First-principles data

Calculations on the intermediate in the aqueous cleavage of the Ge-Ge bond of Ge(GeH3)(OH)2-GeH3 (a cluster model of germanium) by F⁻ (3 further explicit waters, etchant at 1 mol/L, direct path with no adduct; at this point: with the bond broken and a new group on the center) with ωB97M-V/SMD//B3LYP-D4 yield an intrinsic atomic orbital (IAO) charge on the Ge center of 1.39 e, a q_IAO(leaving Ge) of -0.39 e and a Wiberg bond index of the newly formed Ge–F bond of 0.60.